Calculated properties

[scalar-relativistic MP2] neutral F atom interacting with a neutral W atom in vacuum, lowest state found, head-on (180° c.m. scattering), c.m. energies (remark: not checked against measurements): distance of closest approach (at 300 eV) = 0.692 Å, distance of closest approach (at 1000 eV) = 0.4941 Å, distance of closest approach (at 3000 eV) = 0.338 Å
[scalar-relativistic MP2] neutral Zr atom interacting with a neutral Nb atom in vacuum, lowest state found, head-on (180° c.m. scattering), c.m. energies (remark: not checked against measurements; far from CCSD(T), as second order isn't enough): distance of closest approach (at 1 eV) = 1.641 Å, distance of closest approach (at 3 eV) = 1.603 Å, distance of closest approach (at 10 eV) = 1.507 Å
[scalar-relativistic MP2] an isolated pair of neutral Sb and Cs atoms, lowest electronic state found, head-on collision, by centre-of-mass energy (remark: not checked against measurements): distance of closest approach (at 1 eV) = 2.574 Å, distance of closest approach (at 3 eV) = 2.277 Å, distance of closest approach (at 10 eV) = 1.958 Å, distance of closest approach (at 30 eV) = 1.656 Å, distance of closest approach (at 100 eV) = 1.313 Å, distance of closest approach (at 300 eV) = 1.024 Å
[scalar-relativistic MP2] neutral Fe atom interacting with a neutral La atom in vacuum, lowest state found, head-on (180° c.m. scattering), c.m. energies (remark: not checked against measurements): distance of closest approach (at 100 eV) = 1.053 Å, distance of closest approach (at 300 eV) = 0.850 Å, distance of closest approach (at 1000 eV) = 0.624 Å